An In atom (neighbours O at 2.07, 2.14, 2.17 and 2.30 Å; H at 1.82 Å; nearest metal Ga at 2.96 Å; 1.82 Å from the defect) at an O vacancy holding one H (charge +1; as H on metal; the missing O was bonded to 2 In and 1 Ga; nearest metals In at 2.1 Å, In at 2.2 Å, Ga at 2.9 Å, Zn at 3.8 Å and Zn at 4.1 Å) in amorphous InGaZnO4 with a low mass density of 5.53 g cm⁻³ was studied in LAK ΔSCF on r²SCAN geometries (remark: not checked against measurements; a learned potential made the glass; without the cell's charged background, about 0.2 eV higher per unit of positive charge), where its In 3d core-level binding energy shift relative to the In average in the defect-free film equals 0.56 eV.